Calculated properties

| Compound | Case | Functional | Remark | Result |
|---|---|---|---|---|
| amorphous InGaZnO4 | reaction Ga-O + NH3 → Ga-NH2 + H-O of one molecule with one Ga-O bond, at one 2 Å bond picked for a low transition state, with the attacked Ga bonded to 5 O, and the leaving O to 2 Ga and 2 In at angles of 93°, 100° and 121° to the bond, with the molecule beside it, before it reacts | r2SCAN+rVV10 | a learned potential made the glass; other bonds change too | net charge on the attacked Ga by Bader partitioning 1.94 e; partial charge (Bader) on the leaving O -1.31 e; q<sub>Bader</sub>(N of the molecule) -1.32 e; Bader charge of the transferred hydrogen 0.47 e |
| bare amorphous HfO2 | surface O atom (bonded to H and 2 Hf; 0.4 Å below the adsorbate-free surface's top heavy atom) beside reacted MeOH (split into CH3O (on Hf) and H (on O)), coverage 0.84 per nm² | HSE06 ΔSCF on r2SCAN+rVV10 geometries | its lab check passed, but had no case like this; one small patch, and a learned potential made the glass; other products may be lower | E<sub>B</sub>(O 1s) (adsorbate-free surface E<sub>vac</sub> = 0, calibrated to one experimental line) 537.27 eV; O 1s BE shift from the substrate signal 1.65 eV |
| c-CH<sub>2</sub>CH<sub>2</sub>CH<sub>2</sub>CHCH/Rh(100) | - | r2SCAN+rVV10//rev-vdW-DF2 | the same calculation in rev-vdW-DF2 missed its lab check on binding energies | harmonic Gibbs free energy of adsorption at 10 Pa and 200 °C -0.70 eV; harmonic Gibbs free energy of adsorption at 10 Pa and 300 °C -0.43 eV; harmonic Gibbs free energy of adsorption at 10 Pa and 400 °C -0.16 eV |
| pristine (0001) face of the α polymorph of Al<sub>2</sub>O<sub>3</sub> | ordered monolayer of the carboxylic acid C8H8O2 (R-COOH → RCOO* + H*, R = benzyl, H* on a surface anion), 2.56 molecules per nm², 1 per cell | r2SCAN+rVV10 on rev-vdW-DF2 geometries | not checked against measurements | per-molecule reaction energy ΔE<sub>r</sub> (from the uncoated surface and gaseous reactant, ΔE<sub>r</sub> < 0 favorable) -3.11 eV |
| GaSb (F-43m) with Si on 6.25% of the Sb sites (1.1×10²¹ cm⁻³) | periodic array of neutral dopants, at the undoped r2SCAN+rVV10 lattice, no spin-orbit coupling | TASK on r2SCAN geometries | the same calculation in HSE06 missed its lab check | theoretical change in the gap between the host-like VBM and CBM on doping 0.021 eV |
| TaO(OH)<sub>2</sub>-NHTaO(OH)<sub>2</sub> + H<sub>3</sub>PO<sub>4</sub> reaction in water (Ta–N cleavage, cluster model of an oxidized Ta nitride surface) | 3 further explicit waters, etchant at 1 mol/L, a path on which the metal first binds the new group | LC-ωPBE-D3(BJ)/SMD//B3LYP-D4 | this method missed its lab check; includes the metal's uptake of water; the metal may hold too few waters; forms with a further bridge, which can be much lower, were left out | ΔG<sub>RC</sub> relative to isolated reactants (T = 25 °C) -116.3 kJ/mol; Gibbs free energy of the first transition state (Ta-O bond formation) relative to the separated reactants at 25 °C -112.9 kJ/mol; free-energy difference at 25 °C (first intermediate, with the bond intact and a non-water entering group attached to the metal, minus separated reactants) -161.9 kJ/mol; G<sub>rel</sub>(TS2) at 25 °C (Ta–O bond making, isolated reactants = 0) -134.6 kJ/mol; G(INT2) − G(separated reactants) at 25 °C (bond intact, new non-aqua ligand on the metal) -166.2 kJ/mol |
| gas-phase ion-pair formation e⁻ + Sc(tBu)Cl2 → Sc(tBu)Cl⁺ + Cl⁻ + e⁻ | - | CCSD(T)//ωB97X-D3(BJ) | not checked against measurements | thermochemical threshold E<sub>th</sub>(0 K) 7.68 eV |
| 4H-silicon carbide | defect pair of a vacant Si site and S on the C site, on the hexagonal site of C and the quasi-cubic site of Si, net spin 2 μB at charge 0 and 1 μB at charge -1 | DD-r2SCAN + one-dimensional multiphonon theory with HSE06 coupling | the spin is unsure; from an extrapolated curve; such values missed their lab check badly, and real capture can be far faster | electron capture cross section by direct multiphonon emission at 300 K for the defect in charge state 0 3.7e-21 cm² |